DFT results

With RPBE on r2SCAN+rVV10 geometries, we obtain for a zero-bias MIM junction of FE Hf0.5Zr0.5O2(001) (Pca2_1) with Mo(110) on both sides (8-cation-plane ordered alloy film, Mo (bcc) strained to match, abrupt contacts, up-polarized single-domain state, P vs. cubic fluorite, top contact with 1/6 added O per terminal cation) (remark: not checked against measurements; includes any change in the interface's reconstruction) an energy change from the stoichiometric interface (relative to O2 at 0 K, uncorrected) of -3.65 eV per O added.

With PBEsol on r2SCAN+rVV10 geometries, we obtain for an MFM capacitor at V = 0 (film: Pca21 Hf0.5Zr0.5O2 (001), both electrodes: TiN (111) with Ti termination) (8-cation-layer single-domain film, chemically ordered alloy, rock-salt TiN electrodes strained to match it, abrupt interfaces, polarization relative to cubic fluorite, O-enriched top interface (1/6 atom added per outermost cation), polarized toward the top electrode) (remark: not checked against measurements; the reference film became distorted at an interface; includes any change in the interface's reconstruction) an energy change from the stoichiometric interface (relative to O2 at 0 K, uncorrected) of -5.16 eV per O added.

With LDA on r2SCAN+rVV10 geometries, we obtain for a shorted capacitor of polar (Pca21) Hf0.5Zr0.5O2 (111) between Ru(0001) electrodes (6 cation planes thick, ordered alloy, hcp Ru strained to fit the film, abrupt single-domain model, polarization counted from cubic fluorite, with 1 O added for each outermost cation at its top interface, polarized toward the top interface) (remark: not checked against measurements; includes any change in the interface's reconstruction) an energy change from the stoichiometric interface (relative to O2 at 0 K, uncorrected) of -2.94 eV per O added.

Calculations on a shorted capacitor of polar (Pca21) Hf0.5Zr0.5O2 (001) between W(110) electrodes (8 cation planes thick, ordered alloy, bcc W strained to fit the film, abrupt single-domain model, polarization counted from cubic fluorite, with 1 O added for each outermost cation at its top interface, polarized away from the top interface) with RPBE on r2SCAN+rVV10 geometries (remark: not checked against measurements; includes any change in the interface's reconstruction) yield an energy change from the stoichiometric interface (relative to O2 at 0 K, uncorrected) of -3.23 eV per O added.